DFT results

We ran PBEsol on HSE06 geometries on germanium-site vanadium in rutile GeO2 (charge -1, spin 1, about D2h symmetry, nucleus: Ge with 6 O at 1.85 to 1.93 Å, 3.42 Å from the atom with the most spin, mean of 4 alike) and found that its ⁷³Ge NQCC (eQV_zz/h) is 10.4 MHz and its Voronoi spin population of the atom is 0.005 electrons.